crystal & space group & case & functional & remark & result & experiment \\
\hline
SiGe$_{3}$N$_{4}$O$_{2}$ & P1 & V$_\text{O}^{0}$ (next to 2 Ge), 30-site supercell, all Δμ = 0 relative to the elemental phases & SevenNet-0+D3(BJ) (machine-learned potential) & - & formation energy E$_{f}$ 3.81 eV & - \\
β-trisilicon tetranitride & P6$_{3}$/m & (0001)-oriented surface, 5.9 Å thin film & DFT (LDA) & doubtful: it includes the strain energy of another functional's geometry & γ$_{surf}$ 3.00 J m⁻² & Si3N4 (phase not stated): mean surface energy = 1.8 J/m² (clean powder surface) \\